Simulation summary

At the transition-state theory on rev-vdW-DF2//r2SCAN+rVV10 level, the reaction O-H* + HfI4 → O-HfI3* + HI on methylated amorphous SiO<sub>2</sub> with 2.8 × 10¹⁴ Si-CH<sub>3</sub>/cm² and 1.4 × 10¹⁴ OH/cm² (SiOCH model) (cell footprint 1.45 nm², gas pressure set to 10 Pa) (remark: not checked against measurements; one patch of a glass that a learned potential made; the slab may have a lower form) shows a Arrhenius activation energy of desorption of the gaseous product (250 °C) of 0.25 eV and a log10 of the rate constant of desorption of the gaseous product in s⁻¹ (250 °C) of 11.4.